First-principles data

MgPb4SSe4 in #160 / r²SCAN / hole mass (harmonic mean over directions) 0.829 m_e
GeSi5C6 in Pmm2, on the lattice of SnSi5C6 / r²SCAN / calculated smallest direct gap 1.711 eV